| Crystal | Method | Remark | Result |
|---|---|---|---|
| SiCl₂I* ⟶ SiCl₂* + I* at the Ni-terminated (100) facet of δ-phase Ni₂Si (lattice constants b < a < c) | r2SCAN+rVV10//rev-vdW-DF2 | the same calculation in rev-vdW-DF2 missed its lab check; a bond is so stretched that an adsorbate may be little more than its pieces | activation barrier from the adsorbed reactant 0.29 eV |
| the reaction Al(CH3CH(CH3)O)(N(CH3)2)2* → Al(CH3CH(CH3)O)(N(CH3)2)* + N(CH3)2* on Al-terminated γ-TiAl(110) | r2SCAN+rVV10//rev-vdW-DF2 | the same calculation in rev-vdW-DF2 missed its lab check; the slab's lower magnetic state isn't used | activation barrier from the adsorbed reactant 0.77 eV; energy of the transition state relative to the gas-phase reactant -2.59 eV |
| dissociation of adsorbed CCHCH(O)CHCC into adsorbed CCHCH(O)CCC and H on Ru(101̄1) | RPBE//rev-vdW-DF2 | - | activation barrier from the adsorbed reactant 1.50 eV |
| CHNH₂* dissociation to CHNH* + H* on the TiN(100) surface exposing both N and Ti | r2SCAN+rVV10//rev-vdW-DF2 | the same calculation in rev-vdW-DF2 missed its lab check; the barrier may be too low, as DFT didn't follow the whole path | activation barrier from the adsorbed reactant 1.09 eV |